Within r2SCAN, Sr₃Cu₂O₅ in Immm is found to have a magnetic moment per atom of 0.00 μB/atom.

A small hole polaron in rhombohedral Ba₂BiSbO₆ was studied in r2SCAN (remark: no self-trapped carrier was found), where its polaron self-trapping energy equals 0.00 eV.

α-FeSO₄ in Cmcm was studied in r²SCAN+U, where its formation energy relative to the convex hull equals 0.0 meV per atom and its mass per unit volume equals 3.61 g cm⁻³. As measured, it has a density of 3.65 g/cm³ (α, CrVO4 type, powder, X-ray density).

A Eu dopant on a Ba site in BaAl₄S₇ in Pmn2₁ was studied in r²SCAN with HSE06 band edges (remark: further charges may be stable), where its unpaired electron number in the q = +1 state equals 6 and its unpaired electron number in the q = 0 state equals 7.

Within r2SCAN, a (001) slab of Ga₂Si₂O₇ in P2₁/c (top layer a half layer of O, then GaO) is found to have a γ_surf of 0.98 J/m2.

Within r²SCAN+rVV10 with HSE06 band edges, a Se-on-Zn antisite defect in MgZnSe₂ in I4̄2d (remark: further charges may be stable) is found to have a luminescence band width at 300 K for capture of a hole by the defect with charge -2 of 0.39 eV.

Within HSE06, a Zn–vacancy defect pair (Zn_Ga–V_Ga) in InGaZnO₄ in P2/m (an ordered alloy) (remark: the host may rearrange around Zn_Ga–v_Ga(+2); Zn_Ga–v_Ga(+2) has rearranged away from the named sites; the host may rearrange around v_Ga(0); v_Ga can rearrange into a lower defect) is found to have a pair binding energy (isolated defects minus complex) for EF at the VBM of 1.82 eV.

A dilute Sn impurity in Ce₂PtIn₈ in P4/mmm was studied in r2SCAN (remark: it replaces In; with a chemical potential of -0.26 eV for the replaced atom), where its solution energy referenced to the solute's elemental chemical potential equals -0.32 eV.